r2SCAN + T-matrix and Boltzmann transport gives interstitial B in 4H-SiC (space group P63mc) (4H polytype, charge +3, no free-carrier scattering, 1e20 defects/cm³) (remark: this method missed its lab check on dopants that give free carriers; the defect's scattering is probably a little low) a κ_lat perpendicular to c at 300 K of 324 W/(m K) and a phonon thermal conductivity parallel to the c-axis at T = 300 K of 275 W/(m K).